Calculated properties

Crystal  Space group  Case  Functional  Remark  Surface energy σ [J/m²]
scrutinyite (lead dioxide)  -  (1 1 0) facet  r2SCAN+rVV10  -  1.13
orthorhombic TiAl2(5 1 1) surface  No. 65  -  r2SCAN  -  1.85
monoclinic Ta3W5Mo4(4 0 -1) surface  No. 12  -  PBEsol  -  3.32
tetragonal Ba3In2O6(1 1 0) surface  No. 139  -  r2SCAN  -  0.93
palmierite-type Ba3Nb2O8  R-3m  (01-15) surface  PBEsol  -  0.57
hexagonal Laves phase Mn2Co3Ge(20-23) surface  No. 194  -  r2SCAN  -  1.99
hexagonal LaCo2Al9(21-30) surface  No. 191  non-spin-polarized  r2SCAN  -  1.50
rhombohedral tungsten(III) oxide(01-12) surface  No. 167  -  r2SCAN+U  -  1.53
SnGe5  P-1  (101) surface  r2SCAN+rVV10  -  1.17
hexagonal Ni2PtGa3(10-10) surface  No. 191  non-spin-polarized  r2SCAN  -  1.73
hexagonal LaPd4B(0001) surface  No. 191  -  r2SCAN  -  1.33
tetragonal ZrZn2Al(1 1 1) surface  No. 123  -  PBEsol  -  1.89
monoclinic Cs2ThCl4F2(1 1 1) surface  No. 12  -  r2SCAN+rVV10  -  0.19
YRh2  P63/mmc  (10-13) surface  r2SCAN  -  1.83
monoclinic vanadyl sulfate(0 0 1) surface  No. 9  -  r2SCAN+U+rVV10  may be polar  0.79
tetragonal Fe2RhAl2(1 1 0) surface  No. 139  -  r2SCAN  -  2.04
trigonal RaPb2TeSe2(01-14) surface  No. 164  -  r2SCAN+rVV10  -  0.35
tetragonal HfGe(1 1 2) surface  No. 141  -  r2SCAN  -  1.08
monoclinic Pt2BP7F24(0 3 1) surface  No. 6  -  r2SCAN+rVV10  -  0.11
Nd2Ti3O9  Cm  (111) surface  r2SCAN  -  1.21
trigonal Au4In3Sb3(01-11) surface  No. 156  -  r2SCAN  -  0.55
orthorhombic CoGaAl(1 1 1) surface  No. 62  non-spin-polarized  r2SCAN  -  1.66
orthorhombic LiSr4AgAs2Te2(1 0 3) surface  No. 59  -  r2SCAN+rVV10  -  0.81
SrBiCuS3  Cmcm  (132) surface  r2SCAN  -  0.46